First-principles data

* a free-standing (111) film of 5 cation layers cut from polar orthorhombic (Pca21) HfO2, polar axis c, with 2 H2O taken up on each face per 45 Å² cell: one-shot HSE06 on r2SCAN+rVV10 orbitals and geometries (remark: this method missed its lab check; sensitive to the arrangement of H; the k-mesh can miss a band edge) ionization energy from the bulk VBM at the positive polar surface 7.17 eV, bulk-referenced ionization potential of the negatively polarized surface 8.81 eV
* a-SiO2 (4.1 Si-CH3/nm²), methoxo(methyl)bis(methylcyclopentadienyl)hafnium adsorbed, cell footprint 1.45 nm²: HSE06-D3(BJ)//r2SCAN+rVV10 (remark: not checked against measurements; one patch of a glass that a learned potential made; the slab may have a lower form) molecular adsorption energy (negative if bound) -0.87 eV
* InGaZnO4 (amorphous), Zn atom (bonded to 5 O; to 4 O without the defect; 3.25 Å from the defect) at an O vacancy holding one H (charge -1; as H on metal; the missing O was bonded to 1 In and 2 Ga; nearest metals Ga at 1.5 Å, Zn at 1.6 Å, Zn at 2.3 Å, Ga at 2.5 Å and Ga at 3.0 Å): LAK on r2SCAN geometries (remark: such values missed their lab check; a learned potential made the glass; metals trap two of the electrons, and in HSE06 such forms are almost never as stable as charge +1) ⁶⁷Zn C_Q 15.9 MHz
* homogeneous gas-phase silylation step HfCl4 + SiH2Cl2 → Hf(SiHCl2)Cl3 + HCl: ωB97X-D3(BJ) entropy of the singlet transition state relative to the separated reactants at 298 K and 1 bar -158.8 J/(mol K), vibrational zero-point component of Δ‡H on the singlet PES referenced to the separated reactants -4.6 kJ mol⁻¹
* ruthenium in P63/mmc, W_Ru at a basal <a>-type edge dislocation, b = 1/3⟨11-20⟩, line direction ⟨1-100⟩, slip plane (0001), one defect per 9.3 Å of dislocation line: PBEsol distance between W and its closest neighboring atom in the bulk 2.64 Å, Lowdin charge of W, bulk 0.20 e
* Cl at the Σ3 (112)[1-10] coherent twin boundary in bcc Mo, substitutional at Mo site, 8.22 solute atoms/nm²: r2SCAN + Landauer transport (remark: this method missed its lab check on pure metals' clean boundaries; the solute changed the boundary's structure; may not be converged) solute contribution to the specific grain boundary resistance 0.397 fΩ m², specific resistance 1.05 fΩ m², average reflection probability R 55.7 %, Landauer conductance per unit cross-sectional area 0.5302 ×10¹⁵ S/m²
* diffusion of the Ge interstitial or interstitialcy along the Σ7 (321)[-111] symmetric tilt grain boundary in diamond-cubic Si, with charge 0: r2SCAN (remark: not checked against measurements) Em along [-111] 1.93 eV, Em along [1-45] 1.93 eV, migration barrier along the easiest direction, referenced to bulk 1.48 eV, migration barrier in the easiest direction minus the bulk's, plus the segregation energy -1.24 eV
* reaction WF6* + SiH3* → WF5* + SiH3F* on the Si-terminated tetragonal WSi2(112) surface: optB88-vdW//rev-vdW-DF2 (remark: the same calculation in rev-vdW-DF2 missed its lab check; only an estimate, as no saddle converged) E_act vs. separately adsorbed reactants 0.63 eV
* amorphous-like RuO2 layer on Ru(0001) with 3.8 surface OH per nm² (modelling Ru's native oxide), reaction MoCl5 → MoCl4* + Cl* at a full inhibitor layer of acetic acid (bound by AcOH + OH* → C2H3O2* + H2O; 3.8 per nm²), less one molecule per cell,, 1.57 nm² periodic slab, gas held at 10 Pa: transition-state theory on r2SCAN+rVV10 (remark: not checked against measurements; one patch of a glass that a learned potential made; the product can fall back, so it assumes a further step that takes 1 s; the reference layer relaxed to a lower form; with estimated vibrations) log10 of the site-normalised net rate (s⁻¹) at 250 °C, parallel reactions not considered 0.5, log10 of the site-normalised net rate (s⁻¹) at 400 °C, parallel reactions not considered -0.1, log10 of the site-normalised net rate (s⁻¹) at 550 °C, parallel reactions not considered -2.6
* an isolated pair of neutral Ti and Pd atoms, lowest electronic state found, spin-unrestricted: scalar-relativistic r2SCAN number of spin-up minus spin-down electrons with the atoms 0.7 Å apart 2, number of spin-up minus spin-down electrons with the atoms 0.8 Å apart 2, number of spin-up minus spin-down electrons with the atoms 0.9 Å apart 2, number of spin-up minus spin-down electrons with the atoms 1 Å apart 2, number of spin-up minus spin-down electrons with the atoms 1.1 Å apart 2, number of spin-up minus spin-down electrons with the atoms 1.2 Å apart 2
* single Sc adatom on a free-standing pristine hexagonal SiO2 bilayer: RPBE on r2SCAN+rVV10 geometries (remark: the same calculation in r2SCAN+rVV10 missed its lab check) E_sheet + E_free atom − E_sheet+atom at the most stable site -0.44 eV, transition-state energy relative to the isolated atom, for passage through the sheet 1.61 eV
* Σ5 (310)[001] symmetrical tilt grain boundary of CsCl-type RuAl with interstitial oxygen, boundary loaded with 1.18 solute atoms per nm²: RPBE (remark: not checked against measurements) segregation energy from the same sort of site in bulk RuAl (negative if bound) at the most stable site -1.73 eV
* the reaction cyclo[CH2CHCHCHCHCH]* → C6H6* + H* on Rh(211): harmonic transition-state theory on r2SCAN+rVV10//rev-vdW-DF2 (remark: the same calculation in rev-vdW-DF2 missed its lab check on barriers; the slab's lower magnetic state isn't used) log10 kf(200 °C) in s⁻¹ 10.5, log10 kf(300 °C) in s⁻¹ 10.9, log10 kf(400 °C) in s⁻¹ 11.3, log₁₀(k_−1/s⁻¹), reverse step, per site with θ = 1 for each reacting adsorbate, T = 300 °C 3.6
* gas-phase dissociative electron attachment e⁻ + HfCl(OMe)3 → HfCl(OMe)2⁻ + OCH3: r2SCAN-D4//ωB97X-D3(BJ) (remark: not checked against measurements) thermochemical threshold Eth(0 K) 4.48 eV
* loss of one H atom from adsorbed CH2NH2 to the Co/Si-terminated CoSi2(110) surface, leaving CHNH2* and H*: RPBE//rev-vdW-DF2 activation energy from the adsorbed reactant 1.21 eV
* bare GaN(10-10), C atom (in CH3; bonded to 3 H, and to Ga of the surface) of reacted SiMe3(NMe2) (split into C4H12NSi (on Ga and N) and CH3 (on Ga)), coverage 1.01 per nm²: HSE06 ΔSCF on r2SCAN+rVV10 geometries (remark: not checked against measurements; other products may be lower) XPS chemical shift of C 1s with respect to C bonded to 3 H and one Si in gaseous (dimethylamino)trimethylsilane -1.08 eV
* the gas-phase dissociative ionization e⁻ + SiMe2(OSiMe3) → SiMe2 + OSiMe3⁺ (rearranged) + 2 e⁻: B2GP-PLYP-D3(BJ)//ωB97X-D3(BJ) (remark: not checked against measurements) thermochemical threshold Eth(0 K) 10.59 eV
* complex between the products WOF3 and HF of the gas-phase WOF4 + H abstraction reaction, spin multiplicity 2: ωB97M-V//ωB97X-D3(BJ) (remark: not checked against measurements; strong spin-orbit coupling is left out) relative enthalpy at 298 K (vs. separated reactants) -82.0 kJ mol⁻¹
* cyclo[CH(SiCl3)CHCHCHCH] adsorbed on Sc/Si-terminated ScSi(010) (axes c < a < b): detailed balance with unit sticking on optB88-vdW//rev-vdW-DF2 (remark: the same calculation in rev-vdW-DF2 missed its lab check on binding energies; some starts fell apart, so it may be short-lived) log₁₀ of the desorption rate coefficient in s⁻¹ at 200 °C -3.7, log₁₀ of the desorption rate coefficient in s⁻¹ at 300 °C 0.0, log₁₀ of the desorption rate coefficient in s⁻¹ at 400 °C 2.6
* gaseous MnI3, name: manganese triiodide: CCSD(T)//ωB97X-D3(BJ) (remark: not checked against measurements; lacks the spin-orbit correction) VIE 9.20 eV
* the gas-phase dissociation SiCl3(NCO)⁺ → SiCl3⁺ + NCO: ωB97M-V//ωB97X-D3(BJ) (remark: not checked against measurements) dissociation energy at 0 K 1.71 eV
* rutile germanium dioxide in P42/mnm, Ge-site vacancy, charge 0, spin 1, about Cs symmetry, nucleus: O with 2 Ge at 1.78 Å, 2.21 Å from the atom with the most spin, mean of 2 alike: PBEsol on HSE06 geometries (remark: a lower, rearranged state exists; the state is in doubt; the ground state is unsure) isotropic ¹⁷O hyperfine constant A_iso -29.7 MHz, ¹⁷O dipolar hyperfine coupling T (A∥ = a_iso + 2T) -7.72 MHz, ¹⁷O quadrupolar coupling constant CQ 6.79 MHz, atomic spin population (Voronoi partitioning) 0.111 electrons
* (CH3)3CNH2 adsorbate on Al3Ta(110), Al-terminated: detailed balance with unit sticking on r2SCAN+rVV10//rev-vdW-DF2 (remark: the same calculation in rev-vdW-DF2 missed its lab check on binding energies) log₁₀ of the desorption rate coefficient in s⁻¹ at 200 °C 4.8, log₁₀ of the desorption rate coefficient in s⁻¹ at 300 °C 6.9, log₁₀ of the desorption rate coefficient in s⁻¹ at 400 °C 8.4
* gas-phase reaction HfCl3(NiPr2) → HfCl3(NHiPr) + propene: CCSD(T)//PBE0-D3(BJ) (remark: not checked against measurements) ΔH_rxn at 298 K 78.8 kJ mol⁻¹
* zinc-blende GaAs in F-43m, interstitial Mn: r2SCAN with HSE06 band edges (remark: a lower state may be missing; a further charge may be stable) highest thermodynamically stable charge state 2 e, lower end of the stable charge-state range 0.00 e
* HF-induced Si-Si cleavage of the SiGe model cluster SiH(GeH3)(SiH3)-SiH3 in water, microsolvated by 3 extra waters, 1 mol/L etchant, associative route: PBE0-D3(BJ)/SMD//B3LYP-D4 (remark: this method missed its lab check) overall free-energy barrier ΔG‡ (25 °C, largest climb from the reactants or any earlier minimum) 127.0 kJ mol⁻¹, decadic logarithm of the Eyring–Polanyi rate per bond in s⁻¹ at 25 °C with etchant at 1 mol dm⁻³ -9.5
* gas-phase dissociative electron attachment e⁻ + Ta(NEt)I3 → TaI3⁻ + NEt: r2SCAN-D4//ωB97X-D3(BJ) (remark: not checked against measurements; the double hybrid and the other functionals disagree) thermochemical threshold Eth(0 K) 4.27 eV
* anatase TiO2 in I41/amd, Al on Ti's site next to N on O's site, in its lowest form at each charge: r2SCAN (remark: not checked against measurements) trace of the relaxation volume tensor for q = +4, EF at the VBM 16.6 Å3, relaxation volume ΔV_rel of the +4 charge state, Fermi energy at the conduction band edge 14.4 Å3, slope of defect formation energy vs. (001) biaxial tensile strain, charge state +4, Fermi level at VBM -78 meV/%, lowest slope of formation energy vs. tensile strain among defect orientations, uniaxial stress along [100], charge +4, Fermi level at the valence band maximum -87 meV/%, formation energy change per unit tensile strain under [100] uniaxial stress, highest value over orientations, q = +4, EF at the valence band maximum 23 meV/%
* gas-phase ion-pair formation e⁻ + Ir(PMe3) → Ir⁻ + PMe3⁺ + e⁻: r2SCAN-D4//ωB97X-D3(BJ) (remark: not checked against measurements) thermochemical threshold Eth(0 K) 8.87 eV
* amorphous Al2O3 with 7.2 OH/nm², reaction Mo(cht)(CO)3 → Mo(cht)(CO)2* + CO (Mo(cht)(CO)3 = tricarbonyl(cycloheptatriene)molybdenum) at a full inhibitor layer of butylphosphonic acid (bound by BuPO3H2 + OH* → PC4H10O3* + H2O; 5.4 per nm²), cell footprint 1.11 nm²: HSE06-D3(BJ)//r2SCAN+rVV10 (remark: not checked against measurements; from a constrained structure, not a true saddle; one patch of a glass that a learned potential made; the reference layer relaxed to a lower form; the slab has a lower form) apparent barrier (transition state vs. separated reactants) 13.11 eV, activation energy from the adsorbed state 13.82 eV, ΔE‡ shift of the TS level by the inhibitor (inhibited − uninhibited, best site on each) 12.84 eV
* β-ZrF4(-111) slab, reaction Zr* + F* + SiI4(g) → ZrI* + SiFI3(g) at a top Zr atom (originally bonded to 6 F), simulation cell with a 1.80 nm² cross-section parallel to the surface: rev-vdW-DF2//r2SCAN+rVV10 (remark: not checked against measurements) energy change on ligand uptake -0.06 eV
* reaction cyclo[CH2CH2CHCHCH]* → CpH* + H* on Ru/Si-terminated CsCl-type RuSi(110): r2SCAN+rVV10//rev-vdW-DF2 (remark: not checked against measurements) reaction energy E_rxn, non-interacting separate adsorbates -0.03 eV